Calculations on wurtzite-stannite Cu2CdSiS4 (uniaxial [010] strain of +1.5%, laterally clamped) with PBEsol (remark: doubtful) yield an ε(0) of 10.2.
Calculations on GeSn2Te3 (space group C2/m) with PBEsol yield a mean atomic volume of 29.2 Å³ per atom.